Calculated properties

Q: What does WC give for a (100) surface slab of WTa (about 11 Å thick, with Mo for the outermost Ta)?
A: The density of states within about 0.2 eV of the Fermi energy is 1.234 states/eV per atom.

Q: What does PBEsol give for MoCrCN in P$\bar{6}$m2, no. 187?
A: The density of states within about 0.2 eV of the Fermi energy is 0.373 states/eV per atom, the G$_{VRH}$ is 258.3 GPa, the isotropic Young's modulus in the Voigt–Reuss–Hill (VRH) scheme is 629.0 GPa, the c$_{11}$ is 649.6 GPa, the c$_{12}$ is 189.4 GPa and the c$_{13}$ is 205.4 GPa.

Task: estimate the r²SCAN result for a (001) slab of Al$_3$Ag$_2$ in C2/m, no. 12 (15.0 Å film).
Answer: density of states within about 0.2 eV of the Fermi energy 0.374 states/eV per atom

Task: estimate the r²SCAN result for a (0001) slab of InC in P6$_3$/mmc, no. 194 (7.5 Å film) (remark: doubtful).
Answer: density of states within about 0.2 eV of the Fermi energy 0.747 states/eV per atom

Q: What does revPBE give for the (110) surface of Ag in Fm-3m (5.7 Å film) (remark: doubtful)?
A: The density of states within about 0.2 eV of the Fermi energy is 0.304 states/eV per atom.

Q: What does PBE give for a (001) slab of fcc Zn (3.8 Å film) (remark: doubtful: the k-mesh, or the interpolation on it, may be too coarse)?
A: The density of states within about 0.2 eV of the Fermi energy is 0.518 states/eV per atom.

Task: estimate the PBE result for a (110) slab of beta-brass (ZnCu) (8.4 Å film) (remark: doubtful).
Answer: density of states within about 0.2 eV of the Fermi energy 0.348 states/eV per atom

Task: estimate the LDA result for a (100) slab of RuB$_2$ in Pmmn, no. 59 (5.7 Å film).
Answer: density of states within about 0.2 eV of the Fermi energy 0.372 states/eV per atom